gaseous Al(CF3)3, name: tris(trifluoromethyl)aluminium
functional: binary-encounter-Bethe (BEB) theory on G0W0 levels//ωB97X-D3(BJ)
remark: not checked against measurements
electron energy at the ionization cross section maximum: 114 eV

gaseous GeF4(py), name: tetrafluoro(pyridine)germanium
functional: binary-encounter-Bethe (BEB) theory on G0W0 levels//ωB97X-D3(BJ)
remark: not checked against measurements
electron energy at the ionization cross section maximum: 92 eV

gaseous hmds, name: bis(trimethylsilyl)aminyl radical
functional: binary-encounter-Bethe (BEB) theory on G0W0 levels//ωB97X-D3(BJ)
remark: not checked against measurements
electron energy at the ionization cross section maximum: 70 eV

gaseous SiCl2(OMe2), name: dichloro(dimethyl ether)silicon
functional: binary-encounter-Bethe (BEB) theory on G0W0 levels//ωB97X-D3(BJ)
remark: not checked against measurements
electron energy at the ionization cross section maximum: 69 eV